| Crystal | Symmetry | Method | Remark | Result |
|---|---|---|---|---|
| La3YSc4Sb4 | I4mm | rSCAN | doubtful: it includes the strain energy of another functional's geometry | energy of mixing from YScSb and LaScSb in the P4/nmm structure 12.49 meV/atom |
| Hf2Rh6C | Fm-3m | PBEsol | - | volume 14 Å³ per atom |